Simulation summary

crystal; space group; theory; average Cu-site bond length (3 nearest neighbors) [Å]
CuNa4O3; Cc; DFT (r2SCAN); 1.871